Simulation summary

alpha-Bi2Se3, 2D form, 2 monolayers by r2SCAN+D3(BJ) → ionization potential (IP) 5.8 eV
B4P3N [P-43m] by GW (G0W0 from PBE) → calculated band gap 1.4 eV